First-principles data

compound; symmetry; functional; calculated band gap [eV]
InGa2AlAs4; Amm2; TASK; 1.44